First-principles data

We ran HSE06 hybrid DFT on O on C's site with added H near the interface of nitrided SiO2 on the polar faces of 4H-SiC (nitrided SiO2/4H-SiC interface 1 (Si face, (0001)), 6.8 Å into the 4H-SiC) (remark: one site in one model; the passivant doesn't stay bonded at the defect; not checked against measurements) and found that its detachment energy of hydrogen as a free atom, with the charge state staying at +1 is 2.19 eV, its detachment energy of hydrogen as a free atom, with the charge state staying at 0 is 1.57 eV, its energy required to remove the bound H as a free atom when the Fermi level lies at the 4H-SiC valence band maximum (VBM) is 0.91 eV, its E_b vs. free H atom (E_F = E_v + E_g/2 in 4H-SiC, > 0 if bound) is 1.79 eV and its energy cost of removing the bound H as a free atom with E_F at the conduction band edge of 4H-SiC is 1.68 eV.
When O on N's site with added H near the interface of Si3N4 on the polar faces of GaN (6.0 Å deep in GaN, interface 2, N-face (000-1) GaN/Si3N4) is calculated with HISS (remark: one site in one model; not checked against measurements), the detachment energy of hydrogen as a free atom, with the charge state staying at +1 is -0.67 eV, the energy cost of removing the bound H as a free atom with the Fermi energy at the valence band edge E_v of GaN is 3.84 eV, the H binding energy E_b (free-atom reference, positive if bound, E_F at GaN midgap) is 1.81 eV and the binding energy with respect to free atomic hydrogen for a Fermi level at the GaN conduction-band edge (positive means favourable) is 1.71 eV.